Calculated properties

When Mo on Si's site in diamond cubic Si (space group Fd-3m) (neutral, 2 unpaired electrons, 1e20 defects/cm³) is calculated with HSE06 (partly with r2SCAN force constants) + T-matrix and Boltzmann transport (remark: the same calculation in r2SCAN missed its lab check; leaves out scattering by the defect's spin or reorientation; from a small supercell, whose images affect the defect strongly), the relative lowering of the 300 K lattice thermal conductivity is 57 % and the increase in inverse thermal conductivity at room temperature is 7.7 m K/kW.

When the reaction Ir(acac)(CO)2* → Ir(CH3C(O)CC(CH3)O)(CO)2* + H* on Ir(111) precovered with 5.0 O per nm² (1.61 nm² cell, acac: acetylacetonate) is calculated with optB88-vdW//rev-vdW-DF2 (remark: the same calculation in rev-vdW-DF2 missed its lab check on clean surfaces' barriers), the forward activation barrier from the adsorbed reactant is 1.53 eV, the E_TS − E(separately adsorbed products) is 1.55 eV and the transition-state level on the energy profile, with the gas-phase reactant as zero is -1.00 eV.

We ran r2SCAN + harmonic transition-state theory on an O vacancy near the interface of orthorhombic Hf0.5Zr0.5O2(100) on amorphous SiO2 (5.0 Å into the amorphous SiO2 from interface 1, total charge +1, reaction: Si-H-Si → Si-Si + H on a nearby anion) (remark: one path at one site in one model; the end differs between HSE06 and r2SCAN; only H's modes are counted; no tunnelling; not checked against measurements) and found that its reverse-rate isotope ratio, H over D, at T = 125 °C is 4.0 and its reverse-rate isotope ratio, H over D, at T = 400 °C is 2.4.

When an Al atom (bonded to O and 2 C, and to N of the surface) of intact adsorbed AlMe2(OiPr) on pristine TiN(100) (at a coverage of 0.86/nm²) is calculated with r2SCAN on r2SCAN+rVV10 geometries (remark: the hole is probably overscreened in this small cell), the Bader atomic charge q(Al) in the core-hole final state, hole charge counted is 2.51 e and the ΔN_Bader of the adsorbate (core-hole state minus ground state, overestimates charge transfer) is 0.48.

We ran rev-vdW-DF2//r2SCAN+rVV10 on Hf(NO3)4 adsorbed on a full inhibitor layer of bis(dimethylamino)dimethylsilane (bound by SiMe2(NMe2)2 → SiC4H12N* + C2H6N*; 1.3 per nm²) on bare W(110) slab (cell footprint 1.48 nm²) (remark: not checked against measurements; the adsorbed precursor is ionized, so this holds only at about one per cell) and found that its adsorption energy of the intact molecule, negative when bound is -0.88 eV.

We ran r2SCAN-D4/SMD//B3LYP-D4 on the aqueous cleavage of the Zr-O bond of Zr(OH)3-OSi(OH)3 (a cluster model of a silicate of Zr) by acid hydrolysis with H3O⁺ (microsolvated by 3 additional H2O, c(etchant) = 1 mol/L, bond hydrolysis) (remark: this method missed its lab check; the metal has fewer neighbors than in many solids, so may react far more easily than its film; the metal may hold too few waters; ωB97M-V's barriers on metals are below measured ones; forms with a further bridge, which can be much lower, were left out) and found that its overall free-energy barrier ΔG‡ (25 °C, largest climb from the reactants or any earlier minimum) is 57.0 kJ/mol and its log10(k_Eyring/s⁻¹) per bond at 25 °C with 1 mol/L etchant is 2.8.

When free-standing graphene with a six-atom hole (one ring) whose 6 rim atoms are replaced by O (in a periodic sheet of 66 atoms) is calculated with r2SCAN+rVV10, the total spin magnetic moment is 0.00 μB, the radius of the widest straight channel through the sheet (to the nuclei) is 2.82 Å, the out-of-plane buckling is 0.00 Å and the largest displacement of an atom as the defect relaxes is 0.04 Å.

When H atom transfer from adsorbed PH3 to the Si-terminated NiSi2(111) surface, leaving PH2* is calculated with harmonic transition-state theory on r2SCAN+rVV10//rev-vdW-DF2 (remark: the same calculation in rev-vdW-DF2 missed its lab check on barriers), the log₁₀ of the forward rate constant k_f (s⁻¹) at 200 °C is 9.7, the log₁₀ of the forward rate constant k_f (s⁻¹) at 300 °C is 10.1, the log₁₀ of the forward rate constant k_f (s⁻¹) at 400 °C is 10.5, the log10 of the reverse rate constant in s⁻¹ at 300 °C, per site at unit coverages is 3.5 and the log10 of the reactive sticking coefficient at 300 °C is -1.1.

We ran PBEsol + Landauer transport on the C54 TiSi2(001) homojunction with 6.8 H at./nm² at the interface (stack reads bottom to top, no relative rotation of close-packed rows, lattice constants a < b < c) (remark: the same calculation in r2SCAN missed its lab check on sharp joins of pure metals; an idealized interface) and found that its area-normalized resistance is 1.17 fΩ m², its mean electron reflectance is 38.6 % and its Landauer conductance per unit cross-sectional area is 0.3302 ×10¹⁵ S/m².

We ran r2SCAN-D4/SMD//B3LYP-D4 on the reaction of CH3C(O)OOH with Si(GeH3)4 in water to give CH3COOH and Si(GeH3)3(OGeH3) (1 mol dm⁻³ in pure water, undissociated forms, no explicit solvent) (remark: checked against only a few measurements) and found that its ΔG_rxn at 25 °C is -383.0 kJ/mol.

When HfCl4 adsorbed on α-cristobalite SiO2(101) with 4.9 single silanols per nm² (coverage 0.61 per nm², intact) is calculated with rev-vdW-DF2//r2SCAN+rVV10 (remark: the same calculation in r2SCAN+rVV10 missed its lab check), the energy of adsorption, negative when adsorption is favorable is -0.86 eV.

When cluster of 5 Ag atoms on Pt(111) (before reaction with the surface) is calculated with RPBE (remark: the same calculation in r2SCAN+rVV10 missed its lab check), the energy of the heaped or upright form less the flat-lying form is 0.43 eV.

When the gas-phase reaction Zn(tBu)Cl → ZnCl + tBu is calculated with a collision-limit estimate on r2SCAN-D4//PBE0-D3(BJ) (remark: not checked against measurements), the log10 of the upper-bound first-order rate constant (s⁻¹) in the high-pressure limit at 200 °C is -6.2, the log10 of the upper-bound first-order rate constant (s⁻¹) in the high-pressure limit at 300 °C is -1.7 and the log10 of the upper-bound first-order rate constant (s⁻¹) in the high-pressure limit at 400 °C is 1.4.

When the reaction SiH2Cl* + H* → SiH2* + HCl(g) (elimination from an adsorbed fragment; the group's Cl leaves with the other site's H, and its Si atom bonds to that site) at two neighbouring top atoms (C-SiH2Cl and C-H) on 4H-SiC(000-1) (rest of the surface covered with H) (calculated in a cell of 0.98 square nanometers) is calculated with r2SCAN+rVV10 (remark: so low a frequency is only rough), the saddle-point imaginary-mode frequency (lower bound) is 132 cm-1.

When the bimolecular gas-phase exchange ScBr3 + Si2H6 → ScHBr2 + SiH3SiH2Br is calculated with collision-limit rate theory on CCSD(T)//ωB97X-D3(BJ) (remark: not checked against measurements; no saddle was found, and the real rate may be far lower), the log10 of an upper limit on the rate constant (cm³ molecule⁻¹ s⁻¹) at 100 °C in the high-pressure limit is -28.1, the log10 of an upper limit on the rate constant (cm³ molecule⁻¹ s⁻¹) at 200 °C in the high-pressure limit is -23.8, the log10 of an upper limit on the rate constant (cm³ molecule⁻¹ s⁻¹) at 300 °C in the high-pressure limit is -20.9 and the log10 of an upper limit on the rate constant (cm³ molecule⁻¹ s⁻¹) at 400 °C in the high-pressure limit is -18.9.

We ran r2SCAN + dilute-defect thermodynamics on a V_Al center in Al-Ni compound Al3Ni (space group Pnma) (Al(8d) site) (remark: not checked against measurements) and found that its low-T effective defect formation energy, E_f^eff, for the on-stoichiometry crystal is 1.62 eV.

When gaseous SnHEt (name: ethylhydridotin) is calculated with ωB97M-V//ωB97X-D3(BJ), the Sn 5p character of the excess-electron orbital in the relaxed anion is 98 % and the RMS radius of the excess-electron orbital in the relaxed anion is 2.2 angstrom.

When H atom transfer from adsorbed CH3NC(CH3)N to the Al-terminated RuAl(100) surface, leaving CH3NC(CH2)N* is calculated with optB88-vdW//rev-vdW-DF2 (remark: not checked against measurements; the program warned about an electronic state), the reaction energy E_rxn, non-interacting separate adsorbates is -0.14 eV.

When a surface Ni atom (bonded to H and 4 Si, and to B of the adsorbate; 0.3 Å above the adsorbate-free surface's top heavy atom; one of 2 alike) beside intact adsorbed B2H6 on bare NiSi (010) substrate (Pnma axes, b < a, c) (at a coverage of 0.89/nm²) is calculated with r2SCAN ΔSCF on r2SCAN+rVV10 geometries (remark: its lab check passed, but had no case like this; the thin slab distorts; the surface is metastable, as it has a lower form; its calibration, in a metal, may not carry over; at best metastable, as a reacted form is lower; a bond of the surface opens), the Ni 2p3/2 core-level binding energy (CLBE, Fermi-level reference, aligned to one measured peak) is 852.99 eV.

When ZrO2:Ba,Ta (3.12 and 6.25 cat%, respectively) in the monoclinic P21/c phase (relaxed lattice parameters and positions (zero stress), one Zr29Ta2BaO64 SQS, no configurational averaging) is calculated with GGA-PBEsol (remark: not checked against measurements), the shortest lattice parameter of the pseudocubic cell is 5.140 angstrom, the b_pc (a_pc ≤ b_pc ≤ c_pc) is 5.227 angstrom and the max(a_pc, b_pc, c_pc) is 5.291 angstrom.

When the gas-phase oxidative addition Ir(C2H4)Cp + CH3CH2I → Ir(C2H4)(C2H5)CpI is calculated with ωB97X-D3(BJ), the C···I distance for the cleaved bond in the product is 3.20 angstrom, the C-I Mayer BO (cleaved bond, product) is 0.02, the length of the newly formed Ir–C bond in the product is 2.13 angstrom, the Mayer bond order of the product's new iridium–carbon bond is 0.86, the length of the newly formed Ir–I bond in the product is 2.62 angstrom and the Mayer bond order of the product's new iridium–iodine bond is 0.84.

When the Si-O bond-breaking reaction in wet etching of As-doped oxide (modeled as a Si(OH)3-OAs(OH)2 cluster) by aqueous HF2⁻ (3 added explicit waters, c(etchant) = 1 mol/L, along the associative path) is calculated with ωB97M-V/C-PCM//B3LYP-D4 (remark: this method missed its lab check; the change with temperature is unreliable), the log10(k_Eyring/s⁻¹) per bond at 80 °C with 1 mol/L etchant is 4.3.

When a Cl atom (bonded to 3 Mo of the surface) of adsorbed atomic Cl on Mo(110)-(2×1) with 0.5 ML of O in threefold hollow sites (at a coverage of 0.89/nm²) is calculated with r2SCAN+rVV10, the minimum adsorbate–substrate bond length d(Cl–Mo) is 2.47 angstrom, the maximum Cl–Mo bond distance to the substrate is 2.65 angstrom and the vertical distance above the highest heavy atom of the adsorbate-free surface is 0.8 angstrom.

When the Li + Cu system (two neutral atoms in free space) (collision treated classically, repulsive wall only, lowest state found, as a function of relative translational energy) is calculated with scalar-relativistic r2SCAN (remark: not checked against measurements), the momentum-transfer cross section at 100 eV is 1.48 Å², the momentum-transfer cross section at 300 eV is 0.755 Å², the momentum-transfer cross section at 1000 eV is 0.307 Å² and the momentum-transfer cross section at 3000 eV is 0.119 Å².

When polar orthorhombic (Pca21) ZrO2 with Y on 12.5% of the cation sites and compensating vacancies on 3.12% of the O sites (stress-free, one quasi-random Zr28Y4O62 cell, single domain, axis 1 the long one and 3 along the polarization as counted from fluorite) is calculated with r2SCAN+rVV10 (remark: not checked against measurements; a more distorted form of the stress-free polar phase is lower), the elastic stiffness coefficient c11 (Voigt notation) is 339 GPa, the elastic stiffness coefficient c22 (Voigt notation) is 364 GPa, the elastic stiffness coefficient c33 (Voigt notation) is 376 GPa, the elastic stiffness coefficient c23 (Voigt notation) is 132 GPa, the elastic stiffness coefficient c13 (Voigt notation) is 118 GPa and the elastic stiffness coefficient c12 (Voigt notation) is 144 GPa.

When the reaction Ru(acac)2(CO)2(g) + 1/3 Si3H8(g) → RuSi(s) + 2 CH3CHO(g) + 2 C2H4(g) + 4 CO(g) + 1/3 H2(g) (acac: acetylacetonate) is calculated with rev-vdW-DF2 (remark: this method missed its lab check, putting depositions too far uphill), the reaction energy (electronic) is 4.96 eV, the Gibbs reaction energy at 200 °C, all gases at 1 bar each is -0.71 eV, the Gibbs reaction energy at 300 °C, all gases at 1 bar each is -1.79 eV and the Gibbs reaction energy at 400 °C, all gases at 1 bar each is -2.86 eV.

We ran rev-vdW-DF2//r2SCAN+rVV10 on the etch reaction NiO(s) + 2 Hhfac(g) → Ni(hfac)2(g) + H2O(g) of bulk solid phase of NiO (space group Fm-3m) (remark: only r2SCAN+rVV10 has a lab check's verdict; a structure isn't fully relaxed; another spin state is close in energy) and found that its energy of the overall reaction per atom removed is -0.57 eV.

We ran r2SCAN on r2SCAN+rVV10 geometries on a Cr atom (bonded to 6 C) of gaseous hexacarbonylchromium (Cr(CO)6) (isolated gas-phase molecule) and found that its ground-state Bader charge of Cr is 1.21 e and its Bader atomic charge q(Cr) in the core-hole final state, hole charge counted is 1.00 e.

We ran HSE06 ΔSCF on r2SCAN+rVV10 geometries on an N atom (in C4H10N; bonded to H and C, and to Hf of the surface) of reacted SiH2(NHtBu)2 (split into C4H12NSi (on Hf and O) and C4H10N (on Hf)) on bare monoclinic-phase HfO2 (-111) substrate (at a coverage of 0.76/nm²) (remark: not checked against measurements; other products may be lower) and found that its core-level N 1s binding-energy shift (relative to N bonded to H, C and Si in gaseous SiH2(NHtBu)2) is -1.40 eV.

When the reaction Pt(cyclo[CCHCHCHCH])* → Pt* + cyclo[CCHCHCHCH]* on Si-terminated PtSi(011) (axes b < a < c) is calculated with optB88-vdW//rev-vdW-DF2 (remark: the same calculation in rev-vdW-DF2 missed its lab check; the saddle has no imaginary mode on a rigid slab), the forward activation barrier from the adsorbed reactant is 0.76 eV.

We ran r2SCAN+rVV10 on the reaction CH3* + H* → CH4(g) (recombinative desorption) at the two atoms of the upper terrace's last dimer (Ge-CH3 and Ge-H) on otherwise H-passivated Si(001)-2×1 surface with rebonded SB steps (cell cross-section 4.73 nm² parallel to the surface) (remark: not checked against measurements) and found that its reaction energy to the separated products is 1.11 eV, its ΔE_rxn (adsorbed products, before desorption) is 0.95 eV and its desorption energy of the gas-phase product is 0.16 eV.

We ran LAK with a full core hole on r2SCAN geometries on an O atom (neighbours Ga at 1.86 Å (which has 4 O), Ga at 1.88 Å (4 O), In at 2.16 Å (5 O)) in reduced-density amorphous InGaZnO4 (ρ = 4.75 g cm⁻³) (defect-free, melt-quenched sample 2, broadened by 1 eV, energy scale aligned to the experimental peak of ZnO) (remark: not checked against measurements; a learned potential made the glass) and found that its X-ray absorption cross-section σ at O K-edge peak 1 of 2 is 1.30 Mb and its cross section at the 2nd of 2 maxima in the O K-edge NEXAFS is 0.75 Mb.